First-principles data

r2SCAN predicts that an ordered CdS₀.₆Se₀.₂Te₀.₂(100) slab in Imm2 (4.3 Å film) has a calculated minimum direct band gap of 1.896 eV. MACE-MPA-0 (machine-learned potential) gives MnFe₃CoPd₂Ni in C2/m a V/N of 13 Å³/atom. r2SCAN predicts that NbAl₄ in Cm has a mean Nb–neighbor distance (10 nearest neighbors) of 2.778 Å. r2SCAN+D3(BJ) predicts that ordered Zr₀.₆Ti₀.₄S₂ in C2/m has an incompressibility of 39 GPa. r2SCAN gives a Pt₂Ni₃Sn₄(112̄0) slab in P3m1 (8.3 Å film) a calculated band-gap energy of 0.0 eV. PBEsol predicts that the (10-10) surface of FrMnBr3 in P63/mmc (13.2 Å film) (remark: not the ground state) has a magnetic moment of 1.0 Bohr magnetons per atom. PET-OMAD-S (machine-learned potential) gives the neutral point defect V_Nb (site 1 of 5) in Nb₁₄MoRh in P4/mmm (32-atom cell, from the pure elements) a formation enthalpy of 2.5 eV. HSE06 gives Ta2NbW5 in I4/mmm a calculated band-gap energy of 0.0 eV.